Simulation summary

r2SCAN0 gives a zirconium-on-titanium substitution in orthorhombic Ti2NbVO8 (space group Immm, #71) (substituted fraction x = 1/8) a theoretical energy gap between occupied and unoccupied states of 3.442 eV, a total spin moment ms of the cell of 8 μB and a maximum site-projected spin moment of 1.645 μB. DFT (r2SCAN) predicts that the (11-20) facet of rhombohedral NiCuF6 (space group R-3, #148) (t_film = 7.3 Å) (remark: doubtful) has a surface energy per unit area of 0.76 J/m². DFT-LDA gives a two-dimensional (2D) nanosheet of rhombohedral Sn2HfSiO6 (space group R3, #146) (thickness 1 layer) an IP of 5.75 eV. DFT (PBEsol) gives cubic Au3In4 (space group I-43d, #220) (remark: doubtful) a mean density of states in a window of roughly ±0.4 eV centred on EF of 0.295 states/eV per atom. PBEsol+D3(BJ) gives the (110) facet of orthorhombic cadmium telluride (space group Pnma, #62) (t_film = 7.9 Å) an IP of 5.15 eV. In experiments on CdTe (F-43m), the ionisation energy is 5.79 eV (single crystal, (110) face, 1x1 surface). PET-MAD-S 1.6 (machine-learned potential) predicts that a selenium-on-sulfur substitution in monoclinic K2Cd2STe2 (space group C2/m, #12) (substituted fraction x = 1/4) has a substitution energy E_sub of 0.21 eV. MS1 predicts that a cadmium-on-copper substitution in rhombohedral copper(I) nitrate (space group R-3c, #167) (substituted fraction x = 1/8) (remark: doubtful: it includes the strain energy of another functional's geometry) has a substitution energy E_sub of -0.66 eV. optB88-vdW predicts that the (100) facet of monoclinic K2SnBr4 (space group C2/m, #12) (t_film = 12.4 Å) has an IP of 6.41 eV.